LDA predicts that the (100) surface of Rh3In [I4/mmm] (7.9 Å film) (remark: doubtful: it includes the strain energy of another functional's geometry) has a specific surface energy of 2.26 J m⁻².
r2SCAN+D3(BJ) predicts that a neutral Mo vacancy (next to 3 S and 3 Se) in Ti2Mo2S5Se3 [P3m1] (36-atom cell) has a mean radial displacement of the defect's first coordination shell (positive outward) of 0.080 Å and a maximum host-atom displacement of 0.238 Å.
r2SCAN+SOC predicts that Li replacing Zn (site 3 of 3) in Sc4AuZn3 [P4/mmm] (1 in every 12 substituted) has a substitutional energy of 0.95 eV.
LAK predicts that a neutral F interstitial in Si9C [I-4] (30-atom cell, Si-rich) (remark: doubtful: it includes the strain energy of another functional's geometry) has a defect formation enthalpy ΔHf of -1.26 eV.
mBEEF gives a (100)-oriented ordered PbSe0.4Te0.6 surface [I4/mmm] (film thickness 4.5 Å) an electron affinity (EA) of 3.58 eV.
HSE12s+SOC gives a (11-20)-oriented LaCu2InO4 surface [P-3m1] (film thickness 7.2 Å) an electron affinity (EA) of 2.85 eV.
HISS predicts that the (100) surface of Ba2HfSe4 [I4/mmm] (10.2 Å film) has a calculated electronic band gap of 2.28 eV.
r2SCAN+D4 gives a (010)-oriented Ba2SiO4 surface [P2_1/m] (film thickness 5.7 Å) a calculated electronic band gap of 3.58 eV.
HSE06 gives the neutral Ge vacancy in Cu7Ge [Fm-3m] (32-atom simulation cell, Ge-rich chemical potentials) (remark: doubtful: it includes the strain energy of another functional's geometry) a defect formation enthalpy ΔHf of 1.33 eV.
HSEsol gives PdAu5In2 [Pbam] a density of electronic states g(E) within roughly 0.4 eV on either side of the Fermi level of 0.291 states/eV per atom.
r²SCAN predicts that a (110)-oriented half-Heusler MgCuSb surface [F-43m] (film thickness 10.9 Å) has a specific surface energy of 0.84 J m⁻².
WC predicts that Ca replacing Sr in rock-salt SrO [Fm-3m] (1 in every 16 substituted) (remark: doubtful: it includes the strain energy of another functional's geometry) has a substitutional energy of -0.19 eV.
LDA gives Y2V2O7 [C2/m] a maximum local spin moment of 1.035 μ_B.
DSH predicts that ordered AgBS1.5Se0.5 [C2] has a calculated max. energy gap near EF of 2.998 eV and a calculated E_LUMO − E_HOMO of 2.998 eV.
PBEsol gives the neutral Ga vacancy (site 4 of 4) in Ga2AlAs2Sb [Pm] (supercell size: 24 atoms, reference: pure elements) (remark: doubtful) a defect formation enthalpy ΔHf of 2.09 eV.
HSE06 predicts that a (100) film of HfZrSn2S8 (about 12 Å thick) has an electron affinity (EA) of 5.30 eV.
r2SCAN+D3(BJ) predicts that the neutral Ca vacancy in SrCa2Pd2 [P4/mbm] (simulation box of 30 atoms) has a density of electronic states g(E) within roughly 0.4 eV on either side of the Fermi level of 0.437 states/eV per atom.
PBEsol+DMFT predicts that a (110)-oriented NbCoNiAl surface [F-43m] (film thickness 4.2 Å) has a max. long-lived d moment (PM state) of 0.301 μ_B, a largest equal-time local magnetic moment of any d shell of 1.785 μ_B and a quasiparticle mass renormalisation of 1.314.
r²SCAN gives a neutral W-on-Mo antisite defect in TaW4Mo [P2_1/m] (supercell size: 24 atoms, reference: pure elements) a defect formation enthalpy ΔHf of 0.09 eV.
r²SCAN gives AgBiSb2Te4 [I4/mmm] (remark: doubtful: the cell and its end members may not have kept one structure) a ΔE_mix vs. I4/mmm AgSb3Te4 and I4/mmm AgBi3Te4 of -0.804 meV per atom.
r²SCAN predicts that P substituting for Ge in Sr3GeN3 [R-3] (1 in 6) has a unit cell dimension a of 9.624 Å, a unit cell dimension c of 9.794 Å, a ⟨dNN⟩ (dopant site, 3-fold coordination) of 1.673 Å and a change in average atomic volume of -1.153 %.
SevenNet-0 (machine-learned potential) gives N replacing O (next to 1 Ru) in Ba3Ru2BiO9 [P-3m1] (1 in every 18 substituted) a substitutional energy of 3.05 eV.
r²SCAN predicts that Sc3HfO [Cm] has an incompressibility of 93 GPa.
r2SCAN+rVV10 predicts that a neutral Sn-on-Se antisite in K2SnSeTe [P-1] (30-atom cell, from the pure elements) has a defect formation enthalpy ΔHf of 3.61 eV.